First-principles data

compound & system & functional & remark & EA [eV] \\
\hline
Ge2SbAlS5 & atomically thin sheet, -1.6% equibiaxial in-plane strain & RPBE & doubtful & 4.05 \\